formula & space group & case & functional & rough share of the projected density of states at the Fermi level (on Ir) [%] & rough share of the projected density of states at the Fermi level (on Al) [%] & rough share of the projected density of states at the Fermi level (on Cu) [%] \\
\hline
AlIr & Pm$\bar{3}$m & random substitution of aluminum by copper, concentration 6% on the aluminum sublattice, 2.8 per 100 sites overall & r2SCAN on PBEsol geometries & 94 & 1 & 5 \\